{"compound": "L12 Pt3Ti", "space_group": "#221", "method": "GGA-PBE", "remark": "doubtful: it includes the strain energy of another functional's geometry", "heat of formation [eV per atom]": -0.83}
{"compound": "Al6CuRu2", "space_group": "#12", "method": "r²SCAN", "heat of formation [eV per atom]": -0.53}
{"compound": "NaSScTe", "space_group": "#160", "method": "GGA-PBEsol", "heat of formation [eV per atom]": -1.52}
{"compound": "InO7ScSi2", "space_group": "#5", "method": "r²SCAN", "remark": "doubtful: it includes the strain energy of another functional's geometry", "heat of formation [eV per atom]": -3.00}
{"compound": "GaInSSe", "space_group": "#160", "system": "2D sheet, 1 layer", "method": "LDA", "heat of formation [eV per atom]": -0.53}
{"compound": "GeSi4Sn", "space_group": "#8", "method": "GGA-PBEsol", "heat of formation [eV per atom]": 0.06}
{"compound": "InGaN2", "space_group": "Pmc21", "method": "GGA-PBEsol", "heat of formation [eV per atom]": -0.30}
{"compound": "Bi2CsKO6", "space_group": "#225", "method": "GGA-PBEsol", "heat of formation [eV per atom]": -1.12}